## C₁₆H₁₁ClN₂O₄ (P-1)
HSE06 hybrid DFT results
theoretical band gap Eg: 3.09 eV

## Sc6Sb2Te3Se (C2/m)
HSE06 hybrid DFT results
theoretical band gap Eg: 0.00 eV

## TlAuBr₂ (C2/m)
r2SCAN+rVV10 results
energy above the convex hull: 82 meV atom⁻¹
cohesive energy (E_coh): 2.76 eV/atom
theoretical density: 7.82 g/cm³
spin-orbit-corrected formation energy per atom: -0.417 eV/atom

## C₁₇H₁₅N₃OS (P-1)
r2SCAN+rVV10 results
E_f: -0.04 eV/atom